| formula | system | method | remark | C_Q(¹¹⁵In) [MHz] |
|---|---|---|---|---|
| non-crystalline In–Ga–Zn oxide with [In]:[Ga]:[Zn] = 3:1:1 | In atom (bonded to 5 O at 2.14 to 2.20 Å), non-defective cell, melt-quench realization 5 | HSE06 on r2SCAN geometries | such values missed their lab check, which had only other elements; a learned potential made the glass | 216 |